compound  symmetry  functional  remark  energy of mixing from In and Sn in the I4/mmm structure [meV/atom]
InSn  P4/mmm  PET-OMat-S (machine-learned potential)  doubtful: the cell and its end members may not have kept one structure  -12.90